DFT-r2SCAN predicts that Ge replacing In (site 1 of 3) in In3Al2As4Sb (P1, No. 1) (1 in 9) (remark: doubtful) has a substitution energy of 1.52 eV.
PET-OMat-S (machine-learned potential) gives Sb replacing Sn in SnGe7 (P3m1, No. 156) (1 in 4) a substitution energy of 0.17 eV.
DFT-PBE gives Ni replacing Li (site 2 of 2) in Li2ZrTeO6 (R3, No. 146) (1 in 8) a substitution energy of 3.79 eV.
MACE-MPA-0 (machine-learned potential) gives Sb substituting for V in Ca3VCAs2 (P-6m2) (1 in 4) a substitution energy of -1.48 eV.